DFT results

SrO-terminated tetragonal SrTiO₃ (001), originally clean, after adsorbing 9.9 HF per square nanometre, 1.21 nm^2 surface supercell
functional: r2SCAN+rVV10
remark: a rebuilt layer, which a real surface needn't reach; from a provisional projection
average ICOHP of uncleaved oxygen–strontium back bonds before the surface is modified (raised surface O with 2 added H attached): -0.74 eV
mean ICOHP after surface treatment for the intact oxygen–strontium back bonds of a lifted surface O attached to 2 added H: -0.75 eV